1. CsS3 (P-1, triclinic): r2SCAN+rVV10 shifted to the HSE06 gap long-wavelength refractive index 2.11, ion-clamped dielectric constant 4.45, refractive index at a wavelength of 589 nm 2.31, birefringence in the long-wavelength limit 0.380, Δn at 589 nm 0.566, optical absorption edge at 1 μm⁻¹ (direct transitions only) 2.49 eV
2. Mg3Pd (Cmcm): r²SCAN average Mg Bader charge 1.28 e, average Pd Bader charge -3.84 e
3. Cs2CuHgCl6 (I4/mmm): r2SCAN+rVV10 formation energy from the elements -1.50 eV per atom
4. VAlNaF6 (P-31c, trigonal): r2SCAN+U total magnetic moment per atom 0.00 μB per atom